Computed values

[r2SCAN meta-GGA] Al4NPAs2 in R3m, no. 160, in the unit cell of Ga4NPAs2: mean distance to the nearest neighbour = 2.233 Å, mean distance from the Al site to its first shell of neighbours = 2.317 Å
[GGA-PBEsol] CdZn4O5 in R3m, on the lattice of MgZn4O5: mean distance to the nearest neighbour = 1.945 Å, mean distance from the Cd site to its 4 nearest neighbours = 2.122 Å
[GGA-PBE] barium iron niobate in P4/mmm, no. 123, +1.2% shear deformation between [100] and [001]: mean distance to the nearest neighbour = 2.154 Å, shortest distance from O to its first shell of neighbours = 1.972 Å, longest distance from O to its first shell of neighbours = 2.016 Å
[r²SCAN+D3(BJ)] W3ReS4Se4 in P3m1, +2% biaxial strain in the (0001) plane, other dimensions held: mean distance to the nearest neighbour = 2.454 Å, shortest distance from W to its first shell of neighbours = 2.428 Å, longest distance from W to its first shell of neighbours = 2.538 Å
[PBE+D3(BJ)] alpha-tin monoxide, +1.5% biaxial strain parallel to (001), zero out-of-plane strain: mean distance to the nearest neighbour = 2.257 Å, shortest distance from Sn to its first shell of neighbours = 2.257 Å, longest distance from Sn to its first shell of neighbours = 2.257 Å
[PBE+D3(BJ)] BiSbTe3 in R3m, no. 160, +6.75% shear deformation between [11-20] and [1-100]: mean distance to the nearest neighbour = 3.029 Å, shortest distance from Sb to its first shell of neighbours = 2.972 Å, longest distance from Sb to its first shell of neighbours = 3.184 Å
[r2SCAN meta-GGA] HfZrN2 in C2/m, on the lattice of HfTiN2: mean distance to the nearest neighbour = 2.173 Å, mean distance from the Zr site to its 6 nearest neighbours = 2.218 Å
[GGA-PBEsol] TaMoTe4, two-dimensional crystal: mean distance to the nearest neighbour = 2.729 Å, height between the outermost atoms = 3.802 Å, lattice constant a = 3.539 Å, lattice constant b = 6.125 Å, mean distance from the Ta site to its 6 nearest neighbours = 2.773 Å
[DFT-LDA] Zn4Ta2O9 in P-3c1, no. 165, +2% equibiaxial strain in (10-10) (remark: doubtful: the result may have an error that comes from the set-up or the analysis): mean distance to the nearest neighbour = 1.938 Å
[GGA-PBEsol] GaAlAs2 in P3m1, -2.4% biaxial strain in the (0001) plane, other dimensions held: mean distance to the nearest neighbour = 2.417 Å, shortest distance from Ga to its first shell of neighbours = 2.421 Å, longest distance from Ga to its first shell of neighbours = 2.444 Å
[GGA-PBEsol] BiAsS3, sheet, on the lattice of BiSbS3: mean distance to the nearest neighbour = 2.481 Å, height between the outermost atoms = 5.704 Å, mean distance from the As site to its 3 nearest neighbours = 2.402 Å
[PBE+D3(BJ)] PbSnI6 in R3, no. 146, +2.25% shear deformation between [1-100] and [0001]: mean distance to the nearest neighbour = 2.945 Å, shortest distance from Sn to its first shell of neighbours = 2.900 Å, longest distance from Sn to its first shell of neighbours = 2.923 Å
[GGA-PBE] HfSeTe, sheet, on the lattice of MoSeTe: mean distance to the nearest neighbour = 2.693 Å, height between the outermost atoms = 4.060 Å, mean distance from the Hf site to its 8 nearest neighbours = 2.892 Å
[GGA-PBEsol] CdHgS2 in P-4m2, no. 115, +6.75% shear deformation between [110] and [001]: mean distance to the nearest neighbour = 2.528 Å, shortest distance from Cd to its first shell of neighbours = 2.523 Å, longest distance from Cd to its first shell of neighbours = 2.538 Å
[GGA-PBEsol] SbGaSe2Te, two-dimensional crystal, under an in-plane biaxial strain of +1%: mean distance to the nearest neighbour = 2.757 Å, height between the outermost atoms = 6.498 Å, shortest distance from Sb to its first shell of neighbours = 2.917 Å, longest distance from Sb to its first shell of neighbours = 2.926 Å
[GGA-PBE] Ag11CuSn4 in Pm, no. 6, -3% biaxial strain parallel to (001), zero out-of-plane strain: mean distance to the nearest neighbour = 2.873 Å, shortest distance from Ag to its first shell of neighbours = 2.830 Å, longest distance from Ag to its first shell of neighbours = 3.131 Å
[GGA-PBEsol] AlB3N2P2, two-dimensional crystal, under an in-plane biaxial strain of -3%: mean distance to the nearest neighbour = 1.595 Å, height between the outermost atoms = 3.617 Å, shortest distance from B to its first shell of neighbours = 1.395 Å, longest distance from B to its first shell of neighbours = 1.641 Å
[r2SCAN meta-GGA] HgIn in R-3m, no. 166, +2.4% biaxial strain parallel to (0001), zero out-of-plane strain (remark: doubtful: the k-mesh, or the interpolation on it, may be too coarse): mean distance to the nearest neighbour = 3.082 Å, shortest distance from Hg to its first shell of neighbours = 3.082 Å, longest distance from Hg to its first shell of neighbours = 3.082 Å
[DFT-LDA] Cr5Te8 in C2/m, no. 12, +2% biaxial strain parallel to (001), zero out-of-plane strain: mean distance to the nearest neighbour = 2.652 Å, shortest distance from Cr to its first shell of neighbours = 2.633 Å, longest distance from Cr to its first shell of neighbours = 2.826 Å
[GGA-PBEsol] hafnium oxide in P3121, no. 152 (remark: doubtful): mean distance to the nearest neighbour = 1.932 Å, lattice constant a = 6.119 Å, lattice constant c = 6.715 Å, mean distance from the Hf site to its 4 nearest neighbours = 1.933 Å
[r2SCAN meta-GGA] TiSnSi2O8 in C2, no. 5, in the unit cell of SnSi2GeO8: mean distance to the nearest neighbour = 1.666 Å, mean distance from the Ti site to its 4 nearest neighbours = 1.808 Å
[GGA-PBE] MnCoNiPb in F-43m, no. 216, in the unit cell of MnCoNiSn: mean distance to the nearest neighbour = 2.614 Å, mean distance from the Pb site to its 8 nearest neighbours = 2.614 Å
[DFT-LDA] CoNiGeSi in Pmc21, +3.6% shear strain between [001] and [100]: mean distance to the nearest neighbour = 2.256 Å, shortest distance from Ni to its first shell of neighbours = 2.292 Å, longest distance from Ni to its first shell of neighbours = 2.744 Å
[GGA-PBEsol] InGa4Al3Sb8 in R3m, no. 160, +2.4% biaxial strain parallel to (10-10), zero out-of-plane strain: mean distance to the nearest neighbour = 2.702 Å, shortest distance from Sb to its first shell of neighbours = 2.692 Å, longest distance from Sb to its first shell of neighbours = 2.870 Å